When the InZnRhZr (110) surface (space group #216) (4.6 Å thick film) is calculated with DFT (PBEsol), the surface energy γ is 1.48 J m-2.
We ran DFT (PBEsol) on the Rh2SrSiAs (100) surface (space group #107) (4.1 Å thick film) and found that its surface energy γ is 1.40 J m-2.
We ran HSE06 hybrid DFT on the (101) surface of Au5Zn4Ge (space group P4/mmm) (12.5 Å film) (remark: doubtful: it includes the strain energy of another functional's geometry) and found that its surface energy γ is 0.95 J m-2.
When the GaZn2Hf2 (100) surface (space group #127) (12.8 Å thick film) is calculated with DFT-LDA (remark: doubtful: it includes the strain energy of another functional's geometry), the surface energy γ is 2.32 J m-2.